According to PBE0@PBE, the trigonal CdZrCSe(11-20) surface (space group P3m1, no. 156) (4.0 Å film) has a calculated lowest direct bandgap of 2.864 eV.